Computed values

1. Bi7O5F11 [C2]: r2SCAN+D3 E_f -2.23 eV per atom